Calculated properties

formula  system  functional  remark  Arrhenius activation energy of the surface reaction starting from the adsorbed state at 250 °C [eV]  common logarithm of the forward reaction rate coefficient (per second, from the adsorbed state) at 250 °C  log10 of the reaction probability per surface collision at 250 °C
amorphous SiO₂ with 4.1 OH/nm²  reaction O-H* + Hf(NMe2)4 → O-Hf(NMe2)3* + HNMe2 (Hf(NMe2)4 = tetrakis(dimethylamido)hafnium) at a full inhibitor layer of 2,2,6,6-tetramethyl-3,5-heptanedione (enol) (bound by Hthd + OH* → C11H19O2* + H2O; 1.4 per nm²), less one molecule per cell,, 1.45 nm² cell, gas at 10 Pa  transition-state theory on optB88-vdW//r2SCAN+rVV10  not checked against measurements; from a constrained structure, not a true saddle; one patch of a glass that a learned potential made; the slab has a lower form; with estimated vibrations  0.10  12.1  0.0